VSbO4 in I41md / r²SCAN shifted to the HSE06 gap / refractive index at 589 nm (E ⊥ c) 2.58 / refractive index n in the crystallographic c direction at λ = 589 nm 2.43
PdMoZr2 in P4/mmm / r²SCAN / ε′(633 nm) 0.52 / optical dielectric constant (imaginary part, 633 nm) 25
CuMg4Y in Pmma / r²SCAN / formation enthalpy -0.11 eV atom⁻¹
RuEu2LiO6 in P21/c / r²SCAN / net spin moment 0.00 μ_B/atom
AlZnIr2Y2 in Ibam / r²SCAN / spectral reflectance R(λ) at 450 nm 55 % / spectral reflectance R(λ) at 550 nm 54 % / spectral reflectance R(λ) at 633 nm 61 % / spectral reflectance R(λ) at 650 nm 61 %
AgNi3Ti8 in P4/mmm / r²SCAN / Ti 3d contribution to N(E_F) in states per eV per Ti atom 0.59 / Ni 3d contribution to N(E_F) in states per eV per Ni atom 0.41 / Ag 4d contribution to N(E_F) in states per eV per Ag atom 0.045
AlGa4Cu3Ca2 in P-4m2 / r²SCAN / elastic constant C11 131 GPa / elastic constant C12 30.8 GPa / elastic constant C13 64.6 GPa / elastic constant C33 122 GPa / elastic constant C44 41.4 GPa / elastic constant C66 33.4 GPa
TiPaTlO5 in C2/c / r²SCAN shifted to the HSE06 gap / refractive index at 589 nm in a direction 8° from the a axis 2.06 / principal refractive index at 589 nm (axis nearly normal to the ab plane) 2.09 / real part of the refractive index for E ∥ b at 589 nm 2.13
LaAu2Zn4 in Cmmm / r²SCAN / La 5d contribution to N(E_F) in states per eV per La atom 0.93 / La 4f contribution to N(E_F) in states per eV per La atom 0.11 / Au 5d contribution to N(E_F) in states per eV per Au atom 0.065 / Zn 3d contribution to N(E_F) in states per eV per Zn atom 0.006
RhTi3P2 in P-4m2 / r²SCAN / Ti 3d contribution to N(E_F) in states per eV per Ti atom 1.19 / Rh 4d contribution to N(E_F) in states per eV per Rh atom 0.40 / P 3p contribution to N(E_F) in states per eV per P atom 0.070
Al8Rh2Ge in C2/m / r²SCAN / density of states at the Fermi level 0.25 per eV per atom
FeCs5O4 in P21/c / r²SCAN+U+rVV10 / elastic constant C11 52.4 GPa / elastic constant C12 22.4 GPa / elastic constant C13 20.9 GPa / elastic constant C22 42.4 GPa / elastic constant C23 17.4 GPa / elastic constant C33 39.7 GPa
ZnVTi2 in P4/mmm / r²SCAN / average spin moment per V atom including induced moments 2.44 μ_B
Pt4Pd5Ge4 in I4/m / r²SCAN / theoretical band gap with SOC 0.00 eV
MoNbSnO6 in P42nm / r²SCAN+U / 4d orbital population per Mo atom (occupied states) 4.0 / occupied Mo 4d band center relative to the valence band maximum -2.71 eV / 2p orbital population per O atom (occupied states) 5.0 / occupied O 2p band center relative to the valence band maximum -3.98 eV
Zr3HfCN3 in Pm-3m / r²SCAN / theoretical band gap with SOC 0.00 eV